{"formula": "CH2NH2(ads) → CHNH2(ads) + H(ads) on the Mo(321) surface", "xc": "RPBE//rev-vdW-DF2", "reaction barrier measured from the adsorbed reactant [eV]": 1.04}
{"formula": "the gas-phase ligand exchange AlCl3 + BH3 → AlHCl2 + BH2Cl", "xc": "collision-limit rate theory on r2SCAN-D4//ωB97X-D3(BJ)", "remark": "not checked against measurements; no saddle was found, and the real rate may be far lower", "common logarithm of an upper bound on the second-order rate coefficient in cm³ molecule⁻¹ s⁻¹ at 100 °C in the infinite-pressure limit": -14.7, "common logarithm of an upper bound on the second-order rate coefficient in cm³ molecule⁻¹ s⁻¹ at 200 °C in the infinite-pressure limit": -13.3, "common logarithm of an upper bound on the second-order rate coefficient in cm³ molecule⁻¹ s⁻¹ at 300 °C in the infinite-pressure limit": -12.4, "common logarithm of an upper bound on the second-order rate coefficient in cm³ molecule⁻¹ s⁻¹ at 400 °C in the infinite-pressure limit": -11.7}
{"formula": "Te + I dissociation channel of the isolated TeI molecule", "xc": "ωB97M-V//ωB97X-D3(BJ)", "remark": "not checked against measurements", "ΔE_diss(0 K) [eV]": 1.69}
{"formula": "freestanding (100)-oriented cubic Fm-3m ZrO2 thin film with a thickness of 5 cation layers", "case": "no adsorbates, symmetry imposed", "xc": "LDA on r2SCAN+rVV10 geometries", "remark": "not checked against measurements; keeps its phase only while its symmetry is held", "surface energy (mean of both faces) [J/m2]": 2.1, "energy with respect to the bulk monoclinic (P21/c) phase [meV per cation]": 761.5, "vacuum-level difference ΔE_vac between the two sides (absolute value) [eV]": 0.00}
{"formula": "amorphous indium gallium zinc oxide with an atomic ratio of In:Ga:Zn = 3:2:1", "case": "O atom (neighbours Ga at 1.82 Å (which has 4 O), In at 2.11 Å (6 O), In at 2.21 Å (4 O); 2.77 Å from the defect) at interstitial H (charge -1; as H on metal; nearest metals In at 1.7 Å, Zn at 2.8 Å, In at 3.1 Å, Ga at 3.2 Å and Ga at 3.2 Å)", "xc": "DFT (r2SCAN)", "remark": "not checked against measurements; a learned potential made the glass; usually not the lowest form at this charge; without the cell's charged background, about 0.2 eV higher per unit of positive charge; with the core hole its sign may differ", "O 1s binding energy shift in the initial-state approximation, relative to the O mean in the pristine film [eV]": -0.58, "defect-induced initial-state shift in the O 1s binding energy of the same atom [eV]": -0.71}
{"formula": "bare AlN(10-10)", "case": "band of the Al-O stretch of O bonded to Al and Mo (mixed with the Mo-O stretch of O bonded to Al and Mo; motion of the slab's own bonds; one mode per cell) at the reacting site after the step MoO2Cl2 → MoO2Cl* + Cl*, slab model with a cell area of 0.9 nm²", "xc": "DFT (PBEsol)", "remark": "the product may have lower forms", "harmonic frequency [cm^-1]": 651}
{"formula": "gaseous SiF(OH)2⁺", "case": "singlet, cation of: fluorodihydroxosilicon", "xc": "ωB97X-D3(BJ)", "zero-point vibrational energy [eV]": 0.875, "min. harmonic vib. freq. [cm^-1]": 299, "maximum harmonic vibrational wavenumber [cm^-1]": 3837}
{"formula": "gas-phase ion-pair formation e⁻ + Zr(NEt2)2 → Zr(NEt2)⁻ + NEt2⁺ (rearranged) + e⁻", "xc": "r2SCAN-D4//ωB97X-D3(BJ)", "remark": "not checked against measurements; a ground state's spin is unsure", "thermochemical threshold at 0 K [eV]": 8.48}
{"formula": "amorphous SiO2 with 4.1 OH per nm²", "case": "reaction [C2H3O2]* + Hf(MeCp)2Me2 → Me* + [C2H3O2]Hf(MeCp)2Me (Hf(MeCp)2Me2 = dimethylbis(methylcyclopentadienyl)hafnium) at a full inhibitor layer of acetic acid (bound by AcOH + OH* → C2H3O2* + H2O; 3.4 per nm²), less one molecule per cell,, 1.45 nm² cell, gas at 10 Pa", "xc": "transition-state theory on ωB97M-V//r2SCAN+rVV10", "remark": "not checked against measurements; from a constrained structure, not a true saddle; one patch of a glass that a learned potential made; the slab has a lower form; with estimated vibrations", "log10(k/s⁻¹) from the adsorbed state at 250 °C": -1.5}
{"formula": "vanadium–thallium neutral-atom pair in isolation", "case": "lowest-lying state found, unrestricted orbitals", "xc": "scalar-relativistic r2SCAN", "spin-squared expectation value ⟨S²⟩ at 0.7 Å": 2.02, "spin-squared expectation value ⟨S²⟩ at 0.8 Å": 2.02, "spin-squared expectation value ⟨S²⟩ at 0.9 Å": 2.01, "spin-squared expectation value ⟨S²⟩ at 1 Å": 2.02, "spin-squared expectation value ⟨S²⟩ at 1.1 Å": 6.01, "spin-squared expectation value ⟨S²⟩ at 1.2 Å": 6.01}
{"formula": "amorphous indium gallium zinc oxide with an atomic ratio of In:Ga:Zn = 4:1:1", "case": "O atom (bonded to 2 In and 1 Ga; 2.25 Å from the defect) at interstitial H (charge +1; as a hydroxyl; nearest metals In at 2.5 Å, In at 2.6 Å, In at 2.8 Å, Ga at 3.1 Å and In at 3.1 Å)", "xc": "HSE06 on r2SCAN geometries", "remark": "such values missed their lab check; a learned potential made the glass", "oxygen-17 quadrupolar coupling C_Q [MHz]": 4.47}
{"formula": "hexagonal La2O3", "case": "La vacancy, total magnetic moment 1 μB for q = -2 and 0 μB for q = -3", "xc": "DD-r2SCAN", "remark": "one charge is never the lowest (negative U); such barriers missed their lab check, and real ones can be far lower", "electron capture barrier E_b (classical, CCD, initial charge state q = -2) [eV]": 1.26}
{"formula": "xenon–tungsten neutral-atom pair in isolation", "case": "lowest electronic state found, head-on collision, vs. center-of-mass energy", "xc": "scalar-relativistic MP2", "remark": "not checked against measurements; lacks spin-orbit coupling, which matters here; less sure, as one determinant describes the pair poorly", "minimum approach distance at an energy of 3 eV [angstrom]": 2.198}
{"formula": "gas-phase reaction Rh2Cl2(PF3)4 → 2 RhCl(PF3)2", "xc": "r2SCAN+rVV10//PBE0-D3(BJ)", "remark": "not checked against measurements", "Δ_dissH(298 K) [kJ/mol]": 223.8}
{"formula": "4-atom titanium cluster supported on bare β-Mo2N(001)", "case": "unreacted with the surface", "xc": "DFT (PBEsol)", "remark": "the same calculation in r2SCAN+rVV10 missed its lab check; rests on an intact structure that is metastable against reacting with the surface", "energy of the heaped or upright form less the flat-lying form [eV]": 2.87}
{"formula": "vacancy of Pb paired with a vacancy of O at the 180° domain wall on (100) in tetragonal PbTiO3", "case": "with a and b clamped to SrTiO3, charge 0, defect at (0, 0, 0) and (-0.5, 0, -0.5) of the non-polar parent's cell, one defect per 65 Å² of wall", "xc": "r2SCAN+rVV10", "remark": "not checked against measurements", "binding energy of the defect to the domain wall, positive for attraction [eV]": 0.265, "absolute difference in defect energy between the two domains [eV]": 0.426}
{"formula": "GaMe2(OiPr) adsorbed on hydroxylated α-Al2O3(0001), with 15.3 bridging OH per nm²", "case": "undissociated, 0.73 molecules/nm²", "xc": "rev-vdW-DF2//r2SCAN+rVV10", "remark": "not checked against measurements; counts from the monomer, though the vapour can be largely dimers", "E_ad (negative values indicate attraction to the surface) [eV]": -1.57}
{"formula": "the gas-phase reaction HF + SiH(NH2)3 → H2 + SiF(NH2)3", "case": "second reactant: a molecular model of a hydride on nitride; surface modeled: silicon nitride", "xc": "ωB97M-V//ωB97X-D3(BJ)", "Eckart-barrier tunneling enhancement factor at the highest saddle point at 100 °C": 1.7, "Eckart-barrier tunneling enhancement factor at the highest saddle point at 200 °C": 1.4, "Eckart-barrier tunneling enhancement factor at the highest saddle point at 300 °C": 1.2, "Eckart-barrier tunneling enhancement factor at the highest saddle point at 400 °C": 1.2}
{"formula": "reaction Ru(C2H5)Cp(CO)2* → Ru(cyclo[CCHCHCHCH])(C2H5)(CO)2* + H* on Ru(0001) precovered with 3.1 C2H5 per nm²", "case": "periodic surface cell of 1.59 square nanometres", "xc": "rev-vdW-DF2", "remark": "this method missed its lab check on clean surfaces' barriers", "reaction barrier measured from the adsorbed reactant [eV]": 0.57, "TS energy vs. gas-phase reactant [eV]": -2.16, "coverage-induced shift of the transition-state energy from its clean-surface value, both relative to the gas phase [eV]": 0.46}
{"formula": "Me-amd adsorbed on Sc/Si-terminated ScSi(010) (axes c < a < b)", "case": "Me-amd: N,N'-dimethylacetamidinate", "xc": "RPBE//rev-vdW-DF2", "remark": "the same calculation in rev-vdW-DF2 missed its lab check; the program warned about an electronic state", "E_form (ref. CH4(g), NH3(g), H2(g)) [eV]": 3.73}
{"formula": "the gas-phase dissociative ionization e⁻ + SnBr2I → SnBrI⁺ + Br + 2 e⁻", "xc": "r2SCAN-D4//ωB97X-D3(BJ)", "remark": "not checked against measurements", "thermochemical threshold at 0 K [eV]": 10.68}
{"formula": "bare Al(111)", "case": "reaction MoOCl4 → MoOCl3* + Cl* (dissociative adsorption), 1.10 nm² cell", "xc": "rev-vdW-DF2//r2SCAN+rVV10", "remark": "not checked against measurements", "reaction energy ΔE, separated reactants → product [eV]": -3.12}
{"formula": "the gas-phase dissociative electron attachment e⁻ + COCl2 → CCl2 + O⁻", "xc": "CCSD(T)//ωB97X-D3(BJ)", "remark": "not checked against measurements", "thermochemical threshold at 0 K [eV]": 5.70}
{"formula": "wurtzite ZnO", "sg": "P63mc", "case": "F on O's site next to a vacancy of Zn, charge +1, spin 1, about Cs symmetry, nucleus: Zn with 4 O at 1.94 to 2.00 Å, 2.0 Å from the atom with the most spin, mean of 2 alike", "xc": "r2SCAN on HSE06 geometries", "remark": "the isotropic part lacks core polarization", "a_iso(⁶⁷Zn) [MHz]": -9.79, "⁶⁷Zn dipolar hyperfine coupling T (A∥ = a_iso + 2T) [MHz]": -1.01}